Calculations on InBiO$_2$ (space group Cmcm, No. 63) with r²SCAN+rVV10 yield a formation energy of -1.3 eV/atom.
With r2SCAN, we obtain for In$_2$PdGeS$_4$ (space group P1, No. 1) a formation energy of -0.6 eV/atom.